formula	case	functional	remark	result
β-Si3N4(10-10) slab capped with 4.5 NH2/nm² and 4.5 NH/nm²	etch step (*N)3Si(NH2) + H2O(g) → (*N)2Si(NH2)(OH) + *NH (H2O breaking the Si-N back bond), simulation box with 1.32 nm² in-plane area	HSE06-D3(BJ)//r2SCAN+rVV10	-	theoretical energy gap Eg of the thin slab with its surface states prior to the reaction 4.67 eV; energy of the highest occupied state of the initial slab, referenced to vacuum -5.52 eV; slab LUMO energy vs. vacuum before the reaction step -0.85 eV
Si(100)(2×1) with two F atoms per dimer (one on each Si)	etch step (*Ge)(*Si)(*SiF)SiF + F2(g) → (*Ge)(*SiF)SiF2 + *SiF (F2 breaking the Si-Si back bond; Ge in place of one of the site's Si neighbours), simulation box with 1.18 nm² in-plane area	HSE06-D3(BJ)//r2SCAN+rVV10	its k-points omit Γ, so the gap may be too wide	theoretical energy gap Eg of the thin slab with its surface states prior to the reaction 1.88 eV; energy of the highest occupied state of the initial slab, referenced to vacuum -7.08 eV; slab LUMO energy vs. vacuum before the reaction step -5.20 eV; theoretical thin-slab E_gap incl. surface states after reaction and desorption of any volatile product 2.08 eV; position of the slab's highest occupied electronic level after the step and loss of any gaseous product (vacuum level set to zero) -7.24 eV; lowest unoccupied orbital energy ε_LUMO of the slab relative to E_vac (post-step, any volatile product removed) -5.16 eV